First-principles data

Crystal, Symmetry, Case, Method, Result, experiment
MgZnGa6, P4/mmm, -, r²SCAN, lattice constant a 4.031 Å; lattice constant c 8.556 Å; density 6.067 g/cm³; mean distance to the nearest neighbour 2.851 Å, -
21R-SiC, R3m, -, r²SCAN, lattice constant a 3.079 Å; lattice constant c 52.87 Å; density 3.222 g/cm³; mean distance to the nearest neighbour 1.885 Å; shortest distance from Si to its first shell of neighbours 1.884 Å; longest distance from Si to its first shell of neighbours 1.893 Å, "a = 3.079, c = 52.89 Å (21R); SiC (phase not stated): density 3.22 g/cm³ (whisker)"
orthorhombic BaSeBr, Immm, -3% uniaxial strain along [010], r²SCAN, lattice constant a 4.665 Å; lattice constant b 6.001 Å; lattice constant c 15.69 Å; density 4.480 g/cm³; mean distance to the nearest neighbour 2.981 Å; shortest distance from Se to its first shell of neighbours 2.404 Å, -
rhombohedral InAl5N4As2, R3, -, r²SCAN, lattice constant a 6.016 Å; lattice constant c 18.12 Å; density 3.997 g/cm³; mean distance to the nearest neighbour 1.981 Å; shortest distance from N to its first shell of neighbours 1.824 Å; longest distance from N to its first shell of neighbours 1.930 Å, -
trigonal barium strontium aluminum oxide BaSrAl4O8, P-31m, -, r²SCAN, lattice constant a 5.269 Å; lattice constant c 7.903 Å; density 4.027 g/cm³; mean distance to the nearest neighbour 1.899 Å; mean distance from Al to its 4 nearest neighbours 1.759 Å, -
orthorhombic Zr-Rh-Ni-Cu compound ZrRhNiCu, Pmmm, -, r²SCAN, lattice constant a 3.610 Å; lattice constant b 3.897 Å; lattice constant c 3.985 Å; density 9.371 g/cm³; mean distance to the nearest neighbour 2.656 Å; shortest distance from Rh to its first shell of neighbours 2.656 Å, -
orthorhombic titanium niobium germanide TiNbGe, Pmm2, -, r²SCAN, lattice constant a 3.684 Å; lattice constant b 3.704 Å; lattice constant c 7.315 Å; density 7.102 g/cm³; mean distance to the nearest neighbour 2.635 Å, -
trigonal Ge4SnC3, P3m1, -, r²SCAN, lattice constant a 3.488 Å; lattice constant c 11.95 Å; density 5.875 g/cm³; mean distance to the nearest neighbour 1.984 Å, -
BaCdAu2Zn, F222, -, r²SCAN, lattice constant a 6.342 Å; lattice constant b 6.344 Å; lattice constant c 12.15 Å; density 9.631 g/cm³; mean distance to the nearest neighbour 2.905 Å, -
NbMoN, P4/nmm, +2% biaxial strain in the (001) plane, r²SCAN, lattice constant a 3.153 Å; lattice constant c 7.710 Å; density 8.792 g/cm³; mean distance to the nearest neighbour 2.170 Å; shortest distance from N to its first shell of neighbours 2.132 Å; longest distance from N to its first shell of neighbours 2.252 Å, "unstrained NbMoN (P4/nmm): a = 3.095, c = 7.799 Å"
KSbO2, C2/c, -, r²SCAN, lattice constant a 7.877 Å; lattice constant b 8.327 Å; lattice constant c 5.598 Å; density 4.249 g/cm³; mean distance to the nearest neighbour 2.145 Å; β of the conventional cell 124.8 °, -
HfNiP, P-6m2, -1.2% biaxial strain in the (0001) plane, r²SCAN, lattice constant a 3.677 Å; lattice constant c 3.626 Å; density 10.49 g/cm³; mean distance to the nearest neighbour 2.346 Å; shortest distance from P to its first shell of neighbours 2.123 Å; longest distance from P to its first shell of neighbours 2.123 Å, -
orthorhombic Sn3Ge2Si, Imm2, -, r²SCAN, lattice constant a 4.304 Å; lattice constant b 12.82 Å; lattice constant c 6.103 Å; density 5.221 g/cm³; mean distance to the nearest neighbour 2.523 Å, -
monoclinic In2AlGaP2Sb2, Pm, -, r²SCAN, lattice constant a 6.031 Å; lattice constant b 4.238 Å; lattice constant c 8.506 Å; density 4.825 g/cm³; mean distance to the nearest neighbour 2.517 Å; β of the conventional cell 90.01 °, -
rhombohedral MgLa2SiO6, R-3, -, r²SCAN, lattice constant a 5.399 Å; lattice constant c 13.14 Å; density 6.399 g/cm³; mean distance to the nearest neighbour 1.961 Å; mean distance from La to its 12 nearest neighbours 2.700 Å, -
RhNiZn2, Fm-3m, -, r²SCAN, lattice constant a 5.846 Å; density 9.717 g/cm³; mean distance to the nearest neighbour 2.532 Å, -